DFT results

Crystal, Space group, Case, Theory, Remark, Result
gas-phase dissociative electron attachment e⁻ + Hf(NMe2)3(O2CH) → Hf(NMe2)2(O2CH) + NMe2⁻, -, -, r²SCAN-D4//ωB97X-D3(BJ), not checked against measurements, 0 K thermochemical threshold energy 3.57 eV
amorphous In-Ga mixed oxide with a molar In-to-Ga ratio of 2:1, -, "O atom (bonded to 2 In and 1 Ga; 3.61 Å from the defect) at an O vacancy with one H 4.4 Å away (charge +1; as H on metal; the missing O was bonded to 1 In and 2 Ga; the metals nearest to the vacant site are Ga at 2.1 Å, Ga at 2.5 Å, In at 2.7 Å, In at 3.1 Å and Ga at 3.2 Å)", r²SCAN, "not checked against measurements; a learned potential made the glass; without the cell's charged background, about 0.2 eV higher per unit of positive charge; with the core hole its sign may differ", "O 1s binding energy shift in the initial-state approximation, relative to the O mean in the pristine film -0.23 eV; initial-state oxygen 1s core-electron binding energy minus that of the same atom without the defect -0.09 eV"
amorphous Ga-Zn mixed oxide with a molar Ga-to-Zn ratio of 1:2, -, "Ga atom (neighbours O at 1.83, 1.83, 1.85 and 1.89 Å; nearest metal Zn at 3.02 Å), melt-quench model no. 5, without defects", r²SCAN, not checked against measurements; a learned potential made the glass, "Ga 1s binding energy shift in the initial-state approximation, relative to the Ga mean in the pristine film -0.35 eV"
molybdenum phosphide, P-6m2, "F bound to the Mo vacancy, F coordinated by 2 Mo and 4 P", r²SCAN+rVV10 on rescaled r²SCAN geometries, not checked against measurements, "binding energy Eb between the vacancy and the F interstitial (zero-point vibrations omitted, positive if binding is favourable) 2.00 eV; zero-point-corrected vacancy binding energy E_bind of interstitial F (ZPE from r2SCAN, positive when binding is favorable) 2.02 eV"
Ru2Al3, I4/mmm, "vacancy-assisted osmium migration, replacing ruthenium, with a ruthenium-site vacancy as its partner", r²SCAN, -, "QB(Os, TS) from Bader charge analysis -3.42 e; m_Os at the TS 0 Bohr magnetons; saddle-point relaxation volume 4.0 Å³; nearest osmium-aluminum distance at the transition state 2.52 Å; nearest osmium-ruthenium distance at the transition state 2.64 Å"
wurtzite AlN(0001) sandwiched between short-circuited Ru(0001) electrodes, -, "8 cation planes thick, hcp Ru strained to fit the film, abrupt single-domain model, with 1/3 H added for each outermost cation at its top interface, at the bottom electrode", RPBE on r²SCAN+rVV10 geometries, the same calculation in r2SCAN+rVV10 missed its lab check; sensitive to the k-mesh; includes any change in the interface's bonding, electron barrier change ΔΦn upon polarization switching (away from the electrode minus toward it) -0.23 eV
polar orthorhombic Hf0.5Zr0.5O2 (space group 29) with a cation-site Sn fraction of 6.25%, -, "lattice-matched to the polar phase's (001) plane under -2% biaxial strain, own minimum-energy orientation, cation disorder from a single Hf15Zr15Sn2O64 SQS", r²SCAN+rVV10, not checked against measurements, shortest pseudocubic lattice parameter 4.936 Å; intermediate edge length of the pseudocubic cell 5.150 Å; longest pseudocubic lattice parameter 5.274 Å
amorphous oxide with a metal composition of In:Ga:Zn = 1:4:1, -, "Zn atom (neighbours O at 1.93, 2.06, 2.08 and 2.10 Å; H at 1.68 Å; nearest metal Ga at 2.96 Å; 1.68 Å from the defect) at an O vacancy holding one H (charge -1; as H on metal; the missing O was bonded to 2 Ga and 1 Zn; nearest metals Ga at 1.5 Å, Ga at 1.5 Å, Zn at 2.1 Å, Zn at 3.5 Å and Zn at 3.6 Å)", r²SCAN ΔSCF, "not checked against measurements; a learned potential made the glass; metals trap two of the electrons, and in HSE06 such forms are almost never as stable as charge +1; without the cell's charged background, about 0.2 eV higher per unit of positive charge", Zn 2p core-level shift (CLS) from the mean Zn binding energy in the pristine film -0.61 eV